{"compound": "Ta5Ru6Cu", "space_group": "Immm, No. 71", "system": "(001) slab, 13.1 Å thick layer", "method": "r2SCAN+D3(BJ)+SOC", "remark": "doubtful: it includes the strain energy of another functional's geometry", "surface energy σ [J m-2]": 3.10}